Crystal, Space group, Functional, Result
RbRhF6, R-3m, PBEsol, elastic constant C13 6.70 GPa; elastic constant C33 29.63 GPa; elastic constant C44 3.77 GPa; largest atomic spin magnetic moment 1.031 μ_B; Poisson's ratio from the Hill-averaged bulk and shear moduli 0.316; polycrystalline longitudinal elastic wave velocity v_l 2.484 km s⁻¹
NbCuIn2, P4/mmm, HSE06, elastic constant C13 85.98 GPa; elastic constant C33 197.5 GPa; elastic constant C44 71.09 GPa; Poisson's ratio from the Hill-averaged bulk and shear moduli 0.270; polycrystalline longitudinal elastic wave velocity v_l 4.827 km s⁻¹; transverse sound velocity v_t of the polycrystalline aggregate 2.711 km s⁻¹